FeCs2Se2 [Ibam] / GGA-PBEsol / lowest zone-center optical phonon frequency (negative if imaginary) 39.53 cm-1
ZnHg2MgSe4 [Ama2] / HSE06 / calculated bandgap 1.24 eV